With r2SCAN+rVV10, we obtain for the reaction O-SiHCl2* + O3 → O-SiCl2(OOOH)* (oxidant's insertion; following O-H* + SiHCl3 → O-SiHCl2* + HCl; the grafted Si is bonded to one O of the surface) on α-cristobalite SiO₂(101) with 4.9 single Si-OH groups per nm² (1.63 nm² cell) (remark: not checked against measurements; one determinant describes ozone poorly) an activation barrier (from the adsorbed state) of 0.40 eV, a transition-state energy (relative to the separated reactants) of 0.10 eV, a reverse barrier of 3.70 eV and an overall barrier (largest rise from any state to a later one) of 0.40 eV.